Simulation summary

With PET-OMat-S (machine-learned potential), we obtain for Os$_{2}$Y in Fd$\bar{3}$m, No. 227 (remark: without LO-TO splitting) a highest phonon wavenumber at q = 0 (without LO–TO splitting) of 210 cm-1.

Calculations on CaSn$_{2}$Te$_{3}$ in P$\bar{3}$m1, No. 164 with BEEF-vdW (remark: without LO-TO splitting) yield a highest phonon wavenumber at q = 0 (without LO–TO splitting) of 175 cm-1.

With PET-OMat-S (machine-learned potential), we obtain for AsIn$_{3}$PSb in P3m1, No. 156 (remark: without LO-TO splitting) a highest phonon wavenumber at q = 0 (without LO–TO splitting) of 287 cm-1.

Calculations on Cu$_{5}$Ir in P4/mmm, No. 123 with MACE-MPA-0 (machine-learned potential) (remark: without LO-TO splitting) yield a highest phonon wavenumber at q = 0 (without LO–TO splitting) of 228 cm-1.

With PET-OMAD-S (machine-learned potential), we obtain for Hf$_{2}$NbSi$_{4}$Ta in Pmmm, No. 47 (remark: without LO-TO splitting) a highest phonon wavenumber at q = 0 (without LO–TO splitting) of 370 cm-1.

Calculations on half-Heusler BiNiY with WC (remark: without LO-TO splitting) yield a highest phonon wavenumber at q = 0 (without LO–TO splitting) of 186 cm-1.

Calculations on CGeO$_{4}$ in I$\bar{4}$, No. 82 with PBEsol (remark: without LO-TO splitting) yield a highest phonon wavenumber at q = 0 (without LO–TO splitting) of 992 cm-1.

With MACE-MPA-0 (machine-learned potential), we obtain for Mg2Mn3S2Te3 in R3m (remark: without LO-TO splitting) a highest phonon wavenumber at q = 0 (without LO–TO splitting) of 299 cm-1.

With PBEsol, we obtain for H$_{6}$NaO$_{6}$P in P2$_{1}$2$_{1}$2$_{1}$, No. 19 (under 7.5 GPa) (remark: without LO-TO splitting) a highest phonon wavenumber at q = 0 (without LO–TO splitting) of 3505 cm-1.

Calculations on Ag$_{2}$KSe$_{2}$Tl in P$\bar{3}$m1, No. 164 with GAM (remark: without LO-TO splitting) yield a highest phonon wavenumber at q = 0 (without LO–TO splitting) of 117 cm-1.

Calculations on Cd$_{3}$S$_{2}$Se$_{2}$Sn in Pmm2, No. 25 with MACE-MPA-0 (machine-learned potential) (remark: without LO-TO splitting) yield a highest phonon wavenumber at q = 0 (without LO–TO splitting) of 194 cm-1.

With PBEsol, we obtain for cubic NaTaO3 in Pm-3m (remark: without LO-TO splitting) a highest phonon wavenumber at q = 0 (without LO–TO splitting) of 588 cm-1.

Calculations on a nanosheet of tantalum disulphide (TaS$_{2}$) with r²SCAN (remark: without LO-TO splitting) yield a highest phonon wavenumber at q = 0 (without LO–TO splitting) of 374 cm-1.

Calculations on GeSSe in P4/mbm, No. 127 with SevenNet-l3i5 (machine-learned potential) (remark: without LO-TO splitting) yield a highest phonon wavenumber at q = 0 (without LO–TO splitting) of 461 cm-1.

Calculations on AlGaLi$_{2}$Te$_{4}$ in Pc, No. 7 with PET-OMat-S (machine-learned potential) (remark: without LO-TO splitting) yield a highest phonon wavenumber at q = 0 (without LO–TO splitting) of 327 cm-1.

With PET-OMAD-S (machine-learned potential), we obtain for SnGe9Si2 in P-4m2 (remark: without LO-TO splitting) a highest phonon wavenumber at q = 0 (without LO–TO splitting) of 381 cm-1.